Simulation summary

| Formula | Case | Method | Remark | Partial charge (Bader) on the reacting oxygen at the transition state [e] | Partial charge (Bader) on the reacting silicon at the transition state [e] | Partial charge (Bader) on the reacting hydrogen at the transition state [e] |
|---|---|---|---|---|---|---|
| low-quartz SiO2 (0001) surface capped with F at 9.7 atoms per nm² | etch step (*O)SiF3 + H(g) → *O• + SiHF3(g) (H• breaking the last Si-O back bond, from the Si side; once the site has reacted with 1 HF), 1.44 nm² supercell | r²SCAN+rVV10 | charges from the smooth valence density | -1.19 | 3.19 | -0.53 |